First-principles data

AM05 predicts that tetragonal Ti2Fe2Rh2SiAl (space group P-4m2) (cell parameters taken from Ti2Fe2Rh2GaAl) has a magnetic moment of 0.12 μB per atom.

MGGAC gives tetragonal Mo6CoMn2Ni3 (space group P4mm) a magnetic moment of 0.54 μB per atom.

optB88-vdW+SOC gives rhombohedral OsCl2F6 (space group R-3) a magnetic moment of 0.20 μB per atom.

PBEsol+SOC predicts that orthorhombic HfMnCoPt (space group Pmmm) has a magnetic moment of 0.94 μB per atom.